ZB indium monophosphide, V_P-Mg_In pair, charge state 0 by DFT-r2SCAN (remark: such values missed their lab check, which had only other elements; one k-point can split like atoms by about 0.3 eV) => initial-state P 2p binding-energy shift from the perfect crystal (one atom 4.4 Å from the defect's centre) 0.21 eV, initial-state In 3d binding-energy shift from the perfect crystal (mean over 3 atoms 5.1 Å from the defect's centre) -0.06 eV, initial-state P 2p binding-energy shift from the perfect crystal (mean over 2 atoms 5.3 Å from the defect's centre) -0.02 eV, initial-state P 2p binding-energy shift from the perfect crystal (one atom 5.4 Å from the defect's centre) 0.22 eV